According to r²SCAN, B19 WIr (Pmma) has a work of adhesion to MgO(001) by r2SCAN of 0.48 J/m², an energy of the interface with MgO(001) by r2SCAN of 3.30 J/m² and a wetting ratio with MgO(001) by r2SCAN of 0.09.
At the r²SCAN level, Mg2B (P-3m1) shows a work of adhesion to MgO(001) by r2SCAN of 0.28 J/m².
According to r²SCAN, Ni3Te2 (P2_1/m) has a work of adhesion to MgO(001) by r2SCAN of 0.12 J/m², an energy of the interface with MgO(001) by r2SCAN of 1.28 J/m² and a wetting ratio with MgO(001) by r2SCAN of 0.20.
According to r²SCAN, Y3Rh2Si3 (Cmcm) has a work of adhesion to MgO(001) by r2SCAN of 0.45 J/m², an energy of the interface with MgO(001) by r2SCAN of 1.76 J/m² and a wetting ratio with MgO(001) by r2SCAN of 0.20.
According to r²SCAN, AuBe5-type ZrNi5 (partner: MgO(001), face: (1 1 0)) has a work of adhesion to MgO(001) by r2SCAN of 1.04 J/m² and a wetting ratio with MgO(001) by r2SCAN of 0.22.
At the r²SCAN level, LaGaBi2 (P6/mmm) shows a work of adhesion to MgO(001) by r2SCAN of 0.23 J/m² and a wetting ratio with MgO(001) by r2SCAN of 0.15.
According to r²SCAN, YRh3Si2 (Imma) has a work of adhesion to MgO(001) by r2SCAN of 0.51 J/m² and a wetting ratio with MgO(001) by r2SCAN of 0.13.
At the r²SCAN level, fcc cobalt (partner: MgO(001), face: (1 1 1)) shows a work of adhesion to MgO(001) by r2SCAN of 0.51 J/m², a wetting ratio with MgO(001) by r2SCAN of 0.11 and an energy of the interface with MgO(001) by r2SCAN of 2.99 J/m².
According to r²SCAN, Pt2B (P63/mmc) has a work of adhesion to MgO(001) by r2SCAN of 0.50 J/m², an energy of the interface with MgO(001) by r2SCAN of 2.20 J/m² and a wetting ratio with MgO(001) by r2SCAN of 0.16.